DFT results

Within DFT-HSE06, a magnesium-on-boron substitution complexed with a vacant nitrogen site in zinc-blende BN (charge -1, spin 1/2, about Cs symmetry, nucleus: B with 3 N at 1.52 to 1.61 Å, 2.75 Å from the atom with the most spin, mean of 2 alike) (remark: in a test radical the isotropic part was over 25% off the all-electron value) is found to have a smallest-magnitude principal value of the ¹¹B hyperfine tensor of 41.0 MHz, a boron-11 HFC principal value (second largest in magnitude) of 42.0 MHz, a principal ¹¹B hyperfine coupling constant with the largest absolute value of 59.0 MHz and a core-polarization contribution to the ¹¹B isotropic hyperfine coupling constant of -5.66 MHz.

Within DFT-HSE06, a substitutional boron impurity complexed with a substitutional sulfur impurity in C [Fd$\bar{3}$m] (charge 0, spin 1/2, about Cs symmetry, nucleus: B with 3 C at 1.55 to 1.56 Å and 1 S at 1.72 Å, part of the defect, 1.72 Å from the atom with the most spin) (remark: in a test radical the isotropic part was over 25% off the all-electron value) is found to have a smallest-magnitude principal value of the ¹¹B hyperfine tensor of -4.96 MHz, a boron-11 HFC principal value (second largest in magnitude) of -7.08 MHz, a principal ¹¹B hyperfine coupling constant with the largest absolute value of -8.09 MHz and a core-polarization contribution to the ¹¹B isotropic hyperfine coupling constant of 1.35 MHz.